Calculated properties

Formula; Space group; System; Functional; Remark; Result
orthorhombic GaAlZnSe4; Imma, orthorhombic; -; DFT-HSE06; -; mean electron mass 0.22 m_e
trigonal Sn2In6Mg(0001) slab; P-3m1, trigonal; 9.9 Å film; DFT-HSE06; -; computed band gap 0.00 eV
orthorhombic AIS (AgInS2); Pmn2_1, orthorhombic; (100)-oriented surface, 4.1 Å film; DFT-r2SCAN; -; electron affinity 3.78 eV
orthorhombic Sn3Pd2Mg8; Cmmm, orthorhombic; neutral magnesium monovacancy (7-fold site), 26-atom cell, from the pure elements; DFT (LDA); -; defect formation energy 1.33 eV
tetragonal In2PdHf; P4/mmm, tetragonal; zinc replacing indium, 1 in 16; DFT-r2SCAN; -; substitution energy 0.26 eV
monoclinic Pt2Hf3Se10; C2/m, monoclinic; 2D slab, 1 layer; GAM; -; ionization energy 5.18 eV
monoclinic Al3Ga3P4As2; Cm, monoclinic; zinc replacing gallium (site 3 of 3), 1 in 9; rVV10; doubtful: it includes the strain energy of another functional's geometry; substitution energy 0.73 eV
Sr2Pd3ZnAl2Ga2; I212121; -; DFT-r2SCAN; -; energy of formation -0.65 eV/atom